Simulation summary

| compound | symmetry | system | theory | remark | result |
|---|---|---|---|---|---|
| Mg3Y3Zn2Al | P31m | neutral point defect Al_Mg, calculated in a cell of 27 atoms | r²SCAN | - | mean outward displacement of first-shell atoms from the defect site -0.030 Å; largest displacement magnitude among host-lattice atoms 0.113 Å |
| Sr2Ca2Mg(110) | I4/mmm | 14.7 Å thick film | HSE | - | work function Φ 2.8 eV |
| Pt5Se8Te2 | P-3m1 | neutral point defect V_Pt (site 2 of 3), calculated in a cell of 45 atoms | r2SCAN+D3(BJ)+SOC | - | mean density of states in a window of roughly ±0.4 eV centred on EF 0.246 states/eV per atom |
| cubic double perovskite Ba2ZnReO6 | - | neutral point defect V_Re, vs. pure elements, 40 atoms/cell | MACE-MPA-0 (machine-learned potential) | - | defect formation energy 6.6 eV |
| CoPtNi3Al3 | P4mm | (110) surface, 4.0 Å film | GGA-PBEsol | - | work function Φ 4.9 eV |
| In6AlP6Sb | R3m | neutral point defect V_In (site 3 of 6), calculated in a cell of 42 atoms | HSE | - | theoretical widest band gap in the vicinity of the Fermi level 0.639 eV; theoretical HOMO-LUMO gap 0.000 eV |
| LN-type zinc metatitanate | - | point defect Ge_Ti, site fraction 1/8 | r²SCAN | - | unit-cell edge length a 5.085 Å; cell parameter along the c axis 13.66 Å; mean dopant–neighbour distance over the 3 closest atoms 1.865 Å; change in average atomic volume -0.988 % |
| PtIn2 | Fm-3m | Ru substituting for Pt, 1 in 8 | PET-OMAD-S (machine-learned potential) | - | substitution energy 1.9 eV |
| Ba2MgAu6Si(11-20) | R-3m | 6.7 Å thick film | r²SCAN | - | ⟨dNN⟩ 2.640 Å; slab thickness d between the centres of the outermost atoms 6.520 Å; shortest nearest-neighbor distance 2.443 Å |
| Ta4AuC2As | P-6m2 | Sb substituting for As, 1 in 4 | r²SCAN | - | unit-cell edge length a 3.262 Å; cell parameter along the c axis 12.76 Å; mean dopant–neighbour distance over the 6 closest atoms 2.746 Å; change in average atomic volume 1.412 % |
| Ti2NbSn(110) | Ama2 | 8.5 Å thick film | HSE | - | mean density of states in a window of roughly ±0.2 eV centred on EF 0.783 states/eV per atom |
| HfZrNb2Sn2 | Fmm2 | - | HSE | - | theoretical E_gap 0.0 eV |
| V7Rh | Im-3m | point defect Fe_Rh, site fraction 1/4 | HSE | - | substitution energy 2.1 eV |
| MoTlOI4 | C2 | 2D sheet, 2 ML | rVV10 | not the ground state | ionization potential 5.5 eV |
| TiAl6 | C2/m | - | HSE | - | mean density of states in a window of roughly ±0.2 eV centred on EF 0.509 states/eV per atom |
| Cd8SSeTe6 | R3m | neutral point defect Cd_i, vs. pure elements, 48 atoms/cell | HSE | doubtful: it includes the strain energy of another functional's geometry | defect formation energy 1.9 eV |